First-principles data

monoclinic TlFeTe₂ (space group C2/m)
functional: r²SCAN+rVV10
volumetric mass density: 6.96 g/cm3
energy above the lowest-energy combination of other phases: 6 meV atom⁻¹
E_coh per atom: 3.26 eV/atom